DFT results

We ran r²SCAN+rVV10 on BiCaIn2 in P4/mmm, No. 123 and found that its shear modulus of elasticity is 15.1 GPa, its modulus of elasticity is 40.5 GPa, its Poisson's ratio ν is 0.34, its ρ_calc is 7.24 g/cc, its bulk modulus under hydrostatic loading is 41.5 GPa and its Ranganathan–Ostoja-Starzewski anisotropy index is 0.13.
We ran r²SCAN on HfZrGe2As2 in P4mm and found that its shear modulus of elasticity is 70.1 GPa, its modulus of elasticity is 176 GPa, its Poisson's ratio ν is 0.26, its ρ_calc is 8.36 g/cc, its bulk modulus under hydrostatic loading is 120 GPa and its Ranganathan–Ostoja-Starzewski anisotropy index is 0.78.